[r2SCAN+rVV10//rev-vdW-DF2] reaction Rh(EtCp)(cod)(g) + 67/2 N2O(g) → Rh(s) + 15 CO2(g) + 7 H2(g) + 67/2 N2(g) + 7/2 H2O(g), cod: 1,5-cyclooctadiene (remark: this method missed its lab check, putting depositions too far uphill): reaction energy (electronic) = -79.05 eV, thermodynamic driving force as ΔG of reaction at 200 °C, each gas at 1 bar = -98.79 eV, thermodynamic driving force as ΔG of reaction at 300 °C, each gas at 1 bar = -102.32 eV, thermodynamic driving force as ΔG of reaction at 400 °C, each gas at 1 bar = -105.93 eV
[optB88-vdW//rev-vdW-DF2] reaction 5 Al3Sc(s) + Al(CH3CH(CH2)CH3)3(g) → 4 Al4C3(s) + 5 ScH2(s) + 17/2 H2(g) (remark: this method missed its lab check, putting depositions too far uphill): reaction energy (electronic) = -4.45 eV, thermodynamic driving force as ΔG of reaction at 200 °C, each gas at 1 bar = -10.36 eV, thermodynamic driving force as ΔG of reaction at 300 °C, each gas at 1 bar = -10.99 eV, thermodynamic driving force as ΔG of reaction at 400 °C, each gas at 1 bar = -11.64 eV